DFT results

## Al vacancy on Al-terminated D023 Al3Zr(103), ideal cut, lowest-energy termination
RPBE results
remark: not checked against measurements; this ideal face wouldn't be stable in equilibrium
effective formation energy (against the bulk, stoichiometric crystal at 300 °C): -0.21 eV

## orthorhombic Pca2_1 HfO₂ with Gd and Si on 12.5% and 6.25% of the cation sites and compensating V_O on 3.12% of the O sites, stress-free, one quasi-random Hf26Gd4Si2O62 cell, single domain, axis 1 the long one and 3 along the polarization as counted from fluorite
r²SCAN+rVV10 results
remark: not checked against measurements; the polar phase is strongly distorted; functionals disagree widely
piezoelectric constant e33: -4.85 C/m²

## gas-phase EI fragmentation pathway TaF(NH₂) + e⁻ → [TaF]⁺ + NH₂ + 2e⁻
ωB97M-V//ωB97X-D3(BJ) results
remark: not checked against measurements; a ground state's spin is unsure
thermochemical threshold energy at 0 K: 12.24 eV

## gaseous WEtCl5, name: pentachloro(ethyl)tungsten
binary-encounter-Bethe (BEB) theory on Hartree-Fock orbitals with an ωB97M-V threshold results
remark: not checked against measurements; Hartree-Fock's electronic state may differ from DFT's
total electron-impact ionization cross section at 10 eV: 0.00455 Å²
total electron-impact ionization cross section at 12 eV: 0.294 Å²
total electron-impact ionization cross section at 15 eV: 2.33 Å²
total electron-impact ionization cross section at 20 eV: 8.01 Å²
total electron-impact ionization cross section at 30 eV: 16.0 Å²
total electron-impact ionization cross section at 50 eV: 22.7 Å²

## hexagonal WC (space group P6̄m2, No. 187), vacancy-assisted Mn migration, on C's site, paired with a vacancy of C, rich limits set by the pure elements or spontaneous vacancies, ignoring other compounds
PBEsol on r²SCAN geometries results
remark: the same calculation in r2SCAN missed its lab check; diffusion in real samples may be far faster
activation energy of diffusion with equilibrium vacancies (W-rich): 5.06 eV
activation energy of diffusion with equilibrium vacancies (C-rich): 5.55 eV

## RhCl(PF3) adsorbed on Rh(111)
optB88-vdW//rev-vdW-DF2 results
remark: the same calculation in rev-vdW-DF2 missed its lab check
formation energy (against Rh(s), HCl(g), HF(g), PH3(g) and H2(g)): -3.43 eV

## H transfer from adsorbed SiH₂I₂ to the Ni/Si-terminated NiSi(010) surface (unit cell with b < a < c) to give SiHI₂* and H*
RPBE//rev-vdW-DF2 results
activation barrier from the adsorbed reactant: 0.08 eV
energy of the transition state relative to the gas-phase reactant: -0.14 eV

## atomic Cl adsorbed on hydroxylated wurtzite ZnO(10-10), with 3.0 terminal OH, 3.0 bridging OH and 3.0 H2O per nm², coverage 0.75 per nm²
RPBE-D3//r²SCAN+rVV10 results
remark: not checked against measurements
adsorption energy (negative if bound): -0.93 eV
adsorption energy (against half a free Cl2 molecule): 0.37 eV

## CH₃-terminated amorphous SiO₂ (4.1 Si-CH₃ nm⁻²), C atom (in C3H6O2; bonded to 2 O and C, and to C of the surface) of reacted EtCOOH (turned into C4H9O2 (with CH3 from the slab, on Si)), coverage 0.69 per nm²
r²SCAN+rVV10 results
remark: one small patch, and a learned potential made the glass; other products may be lower
shortest bond length C-O: 1.41 Å
longest bond length C-O: 1.44 Å
bond length C-C: 1.53 Å
bond length C-C (to the surface): 1.51 Å
height above the adsorbate-free surface's top heavy atom: 0.8 Å

## bare Si(100), with buckled dimers (p(2×2)), C atom (bonded to O and S, and to Si of the surface) of intact adsorbed COS, coverage 0.85 per nm²
r²SCAN on r²SCAN+rVV10 geometries results
remark: partly dissociated, with a bond stretched by over 18%; less sure, as electrons probably drifted into a level that the hole pulls down
Bader charge of C (with the core hole, counting its charge): -0.12 e
adsorbate's gain of Bader electrons with the core hole (which overstates the charge transfer): 0.52

## transition state for gas-phase ligand exchange between TaI₅ and Si₂H₆ to give TaHI₄ and SiH₃SiH₂I, singlet path
ωB97X-D3(BJ) results
Ta-I distance (breaking bond): 2.89 Å
Ta-I Mayer bond order (breaking bond): 0.61
Si-H distance (breaking bond): 1.80 Å
Si-H Mayer bond order (breaking bond): 0.29
Ta-H distance (forming bond): 1.79 Å
Ta-H Mayer bond order (forming bond): 0.58

## cubic GaAs, W replacing Ga
r²SCAN results
remark: this charge state isn't settled
distance from the W atom to its nearest neighbour, As (charge 0): 2.44 Å
displacement of the W atom from the lattice site (charge 0): 0.02 Å

## bare Co(0001), surface Co atom (bonded to 2 H and 9 Co; 0.1 Å above the adsorbate-free surface's top heavy atom) beside reacted CoCp2 (split into C10H8Co (on Co) and 2 × H (on Co)), coverage 1.19 per nm²
r²SCAN ΔSCF on r²SCAN+rVV10 geometries results
remark: its lab check passed, but had no case like this; its calibration, in a metal, may not carry over; other products may be lower; about the mean of a spin-split line
core-level Co 2p3/2 binding energy (from the Fermi level, calibrated to one measured line): 778.36 eV

## W-site Cu in free-standing 2H-WSe₂ single layer
r²SCAN+rVV10 results
remark: such values missed their lab check
transition level above valence band (-1/-2): 2.00 eV
transition level below conduction band (-1/-2): -0.30 eV
transition level relative to the vacuum level (-1/-2): -3.34 eV

## orthorhombic HfSi (space group Pnma, No. 62), Si-on-Hf antisite defect
RPBE + defect scattering theory results
remark: not checked against measurements; only the initial slope, as a whole at.% may add far less; spin-orbit coupling would change it
residual resistivity in the dilute limit (averaged over directions): 48.3 μΩ cm per at.%

## N impurity at the coincidence interface of (111)-oriented Cu and (0001)-oriented Ru, substituting for Cu 0.2 Å from the interface plane, one solute atom per 0.72 nm², matched at 13:12 surface cells, rotated by 16.1°, Ru strained by -2.7% and -2.7%
r²SCAN results
remark: not checked against measurements; an idealized interface, with no sites tried inside the Ru; the solute relaxes over 1 Å off that site
segregation energy from an interstitial site in bulk Cu (negative if bound): -0.76 eV